Calculated properties

According to r2SCAN+SOC, a Te atom occupying a Se lattice site (TeSe) (3-fold site) in rhombohedral Mo$_{3}$Se$_{4}$ in R-3 (1 in 16) has a ΔE$_{sub}$ of 0.5 eV.

According to r2SCAN+D3(BJ), a Se atom occupying a S lattice site (SeS) (next to 3 Hg and 1 Zn) in trigonal Zn$_{3}$HgS$_{3}$Te in P3m1 (1 in 12) has a ΔE$_{sub}$ of 0.3 eV.

According to hybrid DFT (HSE06), a Sn atom occupying an Al lattice site (SnAl) in orthorhombic AlInS$_{2}$ in Ima2 (1 in 8) (remark: doubtful: it includes the strain energy of another functional's geometry) has a ΔE$_{sub}$ of 3.2 eV.

According to SevenNet-l3i5 (machine-learned potential), a S atom occupying a Se lattice site (SSe) in monoclinic CrSeI in P2$_{1}$/m (1 in 8) (remark: doubtful: it includes the strain energy of another functional's geometry) has a ΔE$_{sub}$ of -0.2 eV.

At the r2SCAN+rVV10 level, a Mn atom occupying a Pd lattice site (MnPd) in hexagonal ZnCu$_{6}$Pd in P-6m2 (1 in 6) (remark: doubtful: it includes the strain energy of another functional's geometry) shows a ΔE$_{sub}$ of 0.2 eV.

According to DFT (PBEsol), a Pd atom occupying a Ni lattice site (PdNi) (site 1 of 2) in triclinic Ni$_{2}$Zr$_{2}$P$_{3}$ in P-1 (1 in 8) has a ΔE$_{sub}$ of 0.5 eV.

At the DFT (PBEsol) level, a Sb atom occupying a Cd lattice site (SbCd) in tetragonal Zn$_{2}$SnCdTe$_{4}$ in I-4 (1 in 4) (remark: doubtful) shows a ΔE$_{sub}$ of 1.9 eV.

At the r2SCAN+D3(BJ) level, an I atom occupying a Br lattice site (IBr) (site 1 of 2) in rhombohedral AgNa$_{2}$SbBr$_{6}$ in R3 (1 in 24) (remark: doubtful: it includes the strain energy of another functional's geometry) shows a ΔE$_{sub}$ of 0.4 eV.

According to DFT (r2SCAN), Cd substituting for Pd in Sr2PdNiAs4 in Pm (1 in 4) (remark: doubtful: it includes the strain energy of another functional's geometry) has a ΔE$_{sub}$ of 1.3 eV.

According to PET-OMAD-S (machine-learned potential), a P atom occupying an As lattice site (PAs) in tetragonal IrHf$_{4}$As in P4/mcc (1 in 4) has a ΔE$_{sub}$ of -0.6 eV.

According to PET-MAD-S 1.6 (machine-learned potential), Li substituting for Zn (site 3 of 5) in CdZn5Se3Te3 in Cm (1 in 15) has a ΔE$_{sub}$ of -0.5 eV.

At the DFT (r2SCAN) level, a Rb atom occupying a Ba lattice site (RbBa) in hexagonal BaSi$_{2}$ in P6/mmm (1 in 12) shows a ΔE$_{sub}$ of 1.7 eV.

At the DFT (LDA) level, Re substituting for Mo in MoNi2Si3 in R3m (1 in 4) (remark: doubtful: it includes the strain energy of another functional's geometry) shows a ΔE$_{sub}$ of 0.6 eV.

According to mBEEF, a Ge atom occupying an Al lattice site (GeAl) (site 3 of 4) in monoclinic Al$_{4}$NP$_{3}$ in Cm (1 in 16) (remark: doubtful: it includes the strain energy of another functional's geometry) has a ΔE$_{sub}$ of 2.7 eV.

At the PET-OMat-S+D3(BJ) (machine-learned potential) level, an As atom occupying a Ge lattice site (AsGe) in rhombohedral La$_{2}$GeI$_{2}$ in R-3m (1 in 7) shows a ΔE$_{sub}$ of -1.7 eV.

According to PET-OMat-S (machine-learned potential), a P atom occupying a Se lattice site (PSe) (site 2 of 6) in monoclinic AlIn$_{3}$Se$_{6}$ in Cm (1 in 18) (remark: doubtful: it includes the strain energy of another functional's geometry) has a ΔE$_{sub}$ of 2.1 eV.